Computed values

[HSE06 ΔSCF on r2SCAN+rVV10 geometries] α-cristobalite SiO2(101) slab with single (Q3) silanols at a coverage of 4.9 nm⁻², N atom (in CHNO; bonded to H and C, and to Si of the surface) of reacted HNCO (turned into CH2NO2 (with OH from the slab, on Si)), adsorbate coverage of 0.61 per nm² (remark: not checked against measurements; other products may be lower): binding-energy shift ΔEb of the N 1s photoemission peak, taking N attached to both H and C in gas-phase HNCO as zero = -1.08 eV
[r2SCAN ΔSCF] beta-Si3N4 [P63/m], interstitial C, charge +2, atom: N with 1 C at 1.39 Å and 3 Si at 1.85 to 1.96 Å, 1.4 Å from the defect (remark: such values missed their lab check): N 1s core-level shift relative to the same site in the perfect crystal = 3.44 eV, N 1s core-level binding energy shift relative to the average over N sites in the perfect crystal = 3.13 eV, N 1s initial-state CLS vs. the equivalent site in defect-free bulk = 3.79 eV, final-state contribution to the N 1s core-level shift relative to the same site in the perfect crystal = -0.35 eV